{"compound": "trigonal InAgAu₃", "space_group": "P3m1", "method": "vdW-DF2", "remark": "doubtful", "density of states within about 0.4 eV of the Fermi level [states/eV per atom]": 0.292}
{"compound": "orthorhombic Al₂CuAg", "space_group": "Pmmm", "system": "neutral Ag vacancy defect, 32 atoms per supercell", "method": "DFT-PBEsol", "density of states within about 0.4 eV of the Fermi level [states/eV per atom]": 0.306}
{"compound": "tetragonal MoH", "space_group": "P4₂/mmc", "system": "F-on-H substitution, 6.25% F doping", "method": "DFT-PBE", "density of states within about 0.4 eV of the Fermi level [states/eV per atom]": 0.582}
{"compound": "orthorhombic WHfO₄", "space_group": "Pmmm", "method": "DFT-PBE", "density of states within about 0.4 eV of the Fermi level [states/eV per atom]": 0.489}
{"compound": "hexagonal Mg₂Ca", "space_group": "P6₃/mmc", "system": "neutral Mg on the Ca site, 36 atoms per supercell", "method": "WC", "density of states within about 0.4 eV of the Fermi level [states/eV per atom]": 0.642}
{"compound": "hexagonal Hg₃Li", "space_group": "P6₃/mmc", "system": "In-on-Li substitution, doped at 1 in 6, biaxially strained by +1.2% in the (0001) plane", "method": "optB88-vdW", "density of states within about 0.4 eV of the Fermi level [states/eV per atom]": 0.284}
{"compound": "hexagonal Nb₃TaN₄", "space_group": "P6̄m2", "system": "O-on-N substitution (next to 6 Nb), 25% O doping", "method": "DFT-r2SCAN", "density of states within about 0.4 eV of the Fermi level [states/eV per atom]": 0.327}
{"compound": "hexagonal WN", "space_group": "P6₃/mmc", "system": "In-on-W substitution (site 2 of 2), 1 out of 16", "method": "DFT-r2SCAN", "density of states within about 0.4 eV of the Fermi level [states/eV per atom]": 0.292}
{"compound": "B2 YRh", "space_group": "Pm-3m", "system": "neutral Rh-on-Y antisite, 32-atom cell", "method": "RPBE", "density of states within about 0.4 eV of the Fermi level [states/eV per atom]": 0.531}
{"compound": "rhombohedral Zn₁₇La₂", "space_group": "R3̄m", "system": "Hf-on-La substitution, 1 out of 4", "method": "DFT-PBEsol", "density of states within about 0.4 eV of the Fermi level [states/eV per atom]": 0.250}
{"compound": "hexagonal WNbTe₄", "space_group": "P6̄m2", "system": "neutral W on the Te site (next to 3 Nb), 24 atoms per supercell", "method": "DFT (LDA)", "density of states within about 0.4 eV of the Fermi level [states/eV per atom]": 0.272}
{"compound": "tetragonal Ti₂LiO₄", "space_group": "I4₁/amd", "system": "Ag-on-Li substitution, 1 out of 4", "method": "MS2", "density of states within about 0.4 eV of the Fermi level [states/eV per atom]": 0.342}
{"compound": "rhombohedral AuTlP₂", "space_group": "R3m", "method": "r²SCAN+rVV10", "density of states within about 0.4 eV of the Fermi level [states/eV per atom]": 0.542}
{"compound": "rhombohedral TiHfC₂", "space_group": "R3̄m", "method": "DFT-PBEsol", "density of states within about 0.4 eV of the Fermi level [states/eV per atom]": 0.163}
{"compound": "1T-NbS2", "space_group": "P-3m1", "method": "WC", "density of states within about 0.4 eV of the Fermi level [states/eV per atom]": 0.534}
{"compound": "PbGe9", "space_group": "Cm", "method": "DFT-r2SCAN", "density of states within about 0.4 eV of the Fermi level [states/eV per atom]": 0.076}
{"compound": "ZrTiSi4", "space_group": "Amm2", "system": "Mo substituting for Ti, 1 in 5", "method": "DFT-PBE", "density of states within about 0.4 eV of the Fermi level [states/eV per atom]": 0.343}
{"compound": "rhombohedral GeSb₂Se₂Te₂", "space_group": "R3̄m", "method": "AM05", "remark": "doubtful: the average over energy may be far from the value at the Fermi level itself, and can even change the other way", "density of states within about 0.4 eV of the Fermi level [states/eV per atom]": 0.319}
{"compound": "rhombohedral InMg", "space_group": "R3̄m", "method": "DFT (LDA)", "density of states within about 0.4 eV of the Fermi level [states/eV per atom]": 0.383}
{"compound": "RuNiAl2", "space_group": "P4/mmm", "system": "neutral Ru vacancy, 32-atom cell", "method": "DFT-PBE", "density of states within about 0.4 eV of the Fermi level [states/eV per atom]": 0.426}
{"compound": "trigonal Al₂Mo₃Ti₃C₄", "space_group": "P3m1", "system": "Sn-on-Al substitution (next to 6 Al and 6 Mo), 25% Sn doping", "method": "AM05", "density of states within about 0.4 eV of the Fermi level [states/eV per atom]": 0.460}
{"compound": "vacancy-ordered double perovskite WCs₂Cl₆", "system": "Se-on-Cl substitution, 1 out of 24", "method": "DFT-PBE", "remark": "doubtful", "density of states within about 0.4 eV of the Fermi level [states/eV per atom]": 0.702}
{"compound": "Nb", "method": "DFT-r2SCAN", "density of states within about 0.4 eV of the Fermi level [states/eV per atom]": 1.349}
{"compound": "hexagonal SnNbS₂", "space_group": "P6₃/mmc", "system": "In-on-Sn substitution, 1 out of 8", "method": "DFT-r2SCAN", "density of states within about 0.4 eV of the Fermi level [states/eV per atom]": 0.367}